Simulation summary

According to r2SCAN+rVV10, SiMe4 adsorbed on α-cristobalite SiO2(101) with 4.9 single silanols per nm² (adsorbed without dissociation, 0.61/nm²) has a net Bader charge on the adsorbate of 0.02 e and a vacuum level shift on adsorption of -0.12 eV.
At the r2SCAN level, the complex formed by boron at the gallium position and a vacancy on the arsenic sublattice (B_Ga–V_As) in zinc blende GaAs (defect charge of +1) (remark: such values missed their lab check; one k-point can split like atoms by about 0.3 eV) shows an initial-state As 3d binding-energy shift from the perfect crystal (mean over 3 atoms 2.7 Å from the defect's centre) of 0.52 eV, an initial-state As 3d binding-energy shift from the perfect crystal (mean over 2 atoms 4.0 Å from the defect's centre) of 0.24 eV and an initial-state As 3d binding-energy shift from the perfect crystal (mean over 2 atoms 4.2 Å from the defect's centre) of 0.09 eV.
According to optB88-vdW//r2SCAN+rVV10, the reaction O-H* + Ru(EtCp)2 → O-Ru(EtCp)* + EtCpH (Ru(EtCp)2 = bis(ethylcyclopentadienyl)ruthenium) at a full inhibitor layer of (dimethylamino)trimethylsilane (bound by SiMe3(NMe2) + H* → SiC3H9* + C2H7N; 3.0 per nm²) on hydroxylated m-ZrO2(-111) with 4.5 bridging OH/nm² (1.33 nm² of surface per supercell) (remark: not checked against measurements; from a constrained structure, not a true saddle) has a transition-state energy (relative to the separated reactants) of 5.13 eV, an activation barrier (from the adsorbed state) of 5.89 eV and a shift of the transition-state energy by the inhibitor (inhibited less uninhibited surface, each at its best site) of 4.60 eV.
According to LC-ωPBE-D3(BJ)/SMD//B3LYP-D4 with no outer waters, the coordination change from octahedral [TaF(OH)5]⁻ to trigonal bipyramidal [TaOF(OH)3]⁻ in aqueous medium (spin multiplicity 1 for both) (atom balance closed with H2O(liq)) (remark: not checked against measurements) has a standard Gibbs energy change at 25 °C of 4.9 kJ/mol.
At the r2SCAN+rVV10//rev-vdW-DF2 level, CH2CNHCH2(a) → CH2CNHCH(a) + H(a) on the Co(0001) facet (remark: the same calculation in rev-vdW-DF2 missed its lab check) shows an activation barrier from the adsorbed reactant of 0.46 eV.
According to HSE06+rVV10 on r2SCAN+rVV10 geometries, one lithium atom on an unsupported, defect-free monolayer of 1H-WS2 (remark: the same calculation in r2SCAN+rVV10 missed its lab check) has a binding energy (at its deepest site, against the free atom, positive if bound) of 1.42 eV and an energy relative to the free atom (at the transition state for passing through) of 3.07 eV.
At the scalar-relativistic CCSD(T) level, an isolated pair of neutral Ar and Cd atoms (lowest electronic state found, spin-unrestricted) (remark: the basis may hold a barely bound electron too tightly; unlike r2SCAN's) shows a net number of unpaired spins (0.45 Å apart) of 2.
At the rev-vdW-DF2 level, the reaction CNH* → NH* + C* on Si/Ti-terminated C54-TiSi2(131) (axes a < b < c) (remark: not checked against measurements; the surface itself rearranges) shows a reaction energy (each species adsorbed separately) of -0.73 eV.
At the r2SCAN on r2SCAN+rVV10 geometries level, one Ne atom in a-Si2N2O (most stable location in one simulation box, center-to-nearest-atom distance in undisturbed glass: 2.73 Å, shortest contact: Ne···N 2.76 Å) (remark: not checked against measurements; a learned potential made the glass) shows a solution energy (from the free gas, negative if bound) of 0.04 eV.
According to ωB97X-D3(BJ), gaseous Sc(OH)2⁻ (singlet, anion of: dihydroxoscandium) has a Sc-O distance (center to ligand) of 1.895 Å and a O-Sc-O angle of 128 degrees.
At the optB88-vdW//rev-vdW-DF2 level, the reaction CCHO* → CCO* + H* on Ir(211) (remark: not checked against measurements) shows a reaction energy (each species adsorbed separately) of -0.16 eV.
At the ωB97M-V/SMD//B3LYP-D4 level, Si nitride Si-N bond cleavage by HF + H3O⁺ (SiF3-NHSiH3 cluster, water as solvent) (3 more waters included explicitly, 1 mol dm⁻³ etchant with its components already associated, proceeds associatively) (remark: this method missed its lab check; no saddle was found, so a constrained structure stands in for it) shows an electronic energy of the third transition state relative to the separated reactants (Si-N breaks) of -45.6 kJ/mol.
According to transition-state theory on rev-vdW-DF2//r2SCAN+rVV10, the etch step *NH + HBr(g) → Br (on 1 Si) + *NH-H (HBr splitting its H-Br bond; once the site has reacted with 1 HBr) on adsorbate-free β-Si3N4(0001) (simulation box with 1.50 nm² in-plane area) (remark: not checked against measurements; the surface is metastable, as it has a lower form) has a log10 of the rate constant of crossing the barrier in s⁻¹ (from the adsorbed state, 25 °C) of 11.2 and a log10 of the rate constant of crossing the barrier in s⁻¹ (from the adsorbed state, 250 °C) of 12.0.
At the HSE06 on r2SCAN geometries level, an O atom (bonded to 2 Ga and 1 Zn; 2.62 Å from the defect) at an O vacancy (charge 0; the missing O was bonded to 3 Ga; nearest metals Ga at 1.6 Å, Ga at 1.7 Å, Ga at 2.4 Å, Ga at 2.8 Å and Zn at 3.1 Å) in amorphous Ga-Zn oxide (Ga:Zn = 2:1) (remark: such values missed their lab check; a learned potential made the glass; includes a lasting rearrangement of the glass) shows a quadrupole coupling C_Q of ¹⁷O of 5.39 MHz.
According to ωB97M-V//ωB97X-D3(BJ), gaseous Ta(OH)2 (name: dihydroxotantalum) (remark: a ground state's spin is unsure) has a ground-state spin multiplicity of 2.
According to one-shot HSE06 on r2SCAN+rVV10 orbitals and geometries, an M-phase (P21/c) HfO2 (111) film with 5 layers of metal ions and vacuum on both sides (each surface carrying 4 added HF per 49 Å²) (remark: not checked against measurements) has a surface energy (mean of both faces, relative to the crystal and free HF at 0 K) of -0.78 J/m², an energy relative to the bulk monoclinic (P21/c) phase and free HF at 0 K of -235.5 meV per cation and an energy change from the bare film (per HF taken up, negative if favorable) of -1.613 eV.
At the optB88-vdW//rev-vdW-DF2 level, the reaction Al(CH3)2Cl* → Al(CH3)2* + Cl* on Al-terminated γ-TiAl(110) precovered with 8.8 Cl per nm² (slab area 1.37 × 10⁻¹⁴ cm² per cell) (remark: the same calculation in rev-vdW-DF2 missed its lab check on clean surfaces' barriers; the barrier may be far too high, as the path may not begin at the reactant's lowest pose; the surface itself rearranges; counts from the reactant's rearranged layer; the search may have missed a lower arrangement of the layer; may include a further rebuilding of the surface; the layer is metastable; getting through the layer probably has a higher barrier) shows an energy of the transition state relative to the gas-phase reactant of 0.91 eV.
According to optB88-vdW//r2SCAN+rVV10, dicarbonyl(methylcyclopentadienyl)(nitrosyl)molybdenum adsorbed on clean ruthenium (0001) surface (1.01 nm² of surface per supercell) (remark: not checked against measurements) has a molecular adsorption energy (negative if bound) of -4.08 eV.
At the CCSD(T)//ωB97X-D3(BJ) level, dissociative electron capture by S(OH)2 in the gas phase giving S(OH) + OH⁻ (remark: not checked against measurements) shows a thermochemical threshold energy at 0 K of 1.34 eV.
According to HSE06, interstitial H in 3R-MoS2 (R3m) (remark: a lower state may be missing; a charge may not be stable; not checked against measurements) has a transition level above valence band (+1/0) of 0.93 eV, a transition level below conduction band (+1/0) of 0.41 eV, a transition level above valence band (0/-1) of 1.13 eV and a transition level below conduction band (0/-1) of 0.21 eV.
At the PBEsol+SOC + Landauer transport level, the fcc Ir(111) / 4 atomic planes of bcc Ta(110) / fcc Ir(111) junction (listed from the bottom up, matched at 6:5:6 surface cells, strained by up to 0.9%, each crystal's close-packed rows turned from the last one's by 19° then 19°, the two leads twinned) (remark: the same calculation in r2SCAN missed its lab check on sharp joins of pure metals; an idealized interface) shows a specific resistance of 1.54 fΩ m², a mean electron reflection probability of 73.5 % and a Landauer conductance per area of 0.4777 ×10¹⁵ S/m².
According to r2SCAN ΔSCF on r2SCAN+rVV10 geometries, a C atom (bonded to 2 H, N and C) of intact adsorbed BuNH2 on bare TiN(100) surface (surface coverage 0.86 nm⁻²) (remark: not checked against measurements; the hole is probably overscreened in this small cell) has a core-level C 1s binding-energy shift (relative to C bonded to 2 H, N and C in gaseous BuNH2, after adding the adsorbate-free surface's work function) of -1.10 eV and a final-state (screening) part of the C 1s shift (relative to C bonded to 2 H, N and C in gaseous BuNH2, after adding the adsorbate-free surface's work function) of -2.09 eV.
At the ωB97M-V//ωB97X-D3(BJ) level, gaseous Ir(hfac)(CO)2⁺ (cation of: dicarbonyl(hexafluoroacetylacetonato)iridium) shows a ground-state spin multiplicity of 2.
According to r2SCAN, W on Ga's site in InGaZnO4 (P2/m) (with its cations ordered, in its lowest form at each charge) (remark: not checked against measurements) has a relaxation volume (charge +1, Fermi level at the valence band top) of 9.3 Å³ and a relaxation volume (charge +1, Fermi level at the conduction band bottom) of 12.4 Å³.